* wurtzite cadmium monoxide: DFT (r2SCAN) (remark: may be too low, without LO-TO splitting) phonon cutoff frequency 478 cm⁻¹
* C4H6ClLiO6 in P-1, mobile holes (h⁺): r2SCAN+SOC (remark: The holes are so heavy that they may hop rather than move in bands, which the calculation assumes) Seebeck coefficient α for a doping density of 1e+18/cm³ at 600 K 851 μV K⁻¹, Seebeck coefficient α for a doping density of 1e+19/cm³ at 600 K 652 μV K⁻¹, Seebeck coefficient α for a doping density of 1e+20/cm³ at 600 K 454 μV K⁻¹, Seebeck coefficient α for a doping density of 1e+21/cm³ at 600 K 253 μV K⁻¹
* Ag2B2SeS3 in C2: DFT (r2SCAN) powder SHG coefficient 17.8 pm/V, maximum SHG coefficient d for parallel pump and harmonic polarizations 30.7 pm/V, nonlinear optical Miller delta δ_M 0.067 pm/V
* inverse perovskite InTi3N: DFT (r2SCAN) average on-site force constant of Ti 162 N/m, average on-site force constant of In 141 N/m, average on-site force constant of N 217 N/m